First-principles data

According to PBEsol, CuGeIn2Sr in I4mm (in the SrAuIn2Ge lattice) has a lowest zone-centre optic mode frequency (negative when imaginary) of 70.24 cm⁻¹.

According to r2SCAN, SiW in P4/nmm (+2% [100] uniaxial strain, lateral dimensions fixed) has a lowest zone-centre optic mode frequency (negative when imaginary) of 166.9 cm⁻¹.

According to PET-OMAD-S (machine-learned potential), GaN4Sc2Y in Pmm2 (in the YIn2GaN4 lattice) has a lowest zone-centre optic mode frequency (negative when imaginary) of 114.8 cm⁻¹.

At the r2SCAN level, ordered BeS0.5Se0.5 in I-42d (under uniaxial strain of +0.8% in the [100] direction) shows a lowest zone-centre optic mode frequency (negative when imaginary) of 165.9 cm⁻¹, a mean κ_lat (T = 300 K) of 54.57 W/mK, a κ_L (⊥ c, 300 K) of 52.73 W/mK, a c-axis lattice thermal conductivity at 300 K of 58.24 W/mK and a κ_l,avg (300 K, no isotope scattering) of 64.81 W/mK.

At the PBEsol level, HfN4VZr2 in P3m1 shows a lowest zone-centre optic mode frequency (negative when imaginary) of 96.63 cm⁻¹, a phonon resistivity ρ_ph perpendicular to c at T = 300 K of 97.49 uOhm cm, an e-ph resistivity at 300 K (I ∥ c) of 37.76 uOhm cm, an EPC constant λ of 0.837 and an electron MFP at 300 K of 2.368 nm.

According to PBEsol, Al3Co4Fe in P4/mmm (in the FeCo4Ga3 lattice) has a lowest zone-centre optic mode frequency (negative when imaginary) of 123.5 cm⁻¹.

At the PET-OMAD-S (machine-learned potential) level, BaCd2SrZn2 in P-3m1 shows a lowest zone-centre optic mode frequency (negative when imaginary) of 56.34 cm⁻¹.

According to PBEsol, Na2PtSe2 in Cmc21 (under uniaxial strain of +2.4% in the [010] direction) has a lowest zone-centre optic mode frequency (negative when imaginary) of 20.58 cm⁻¹.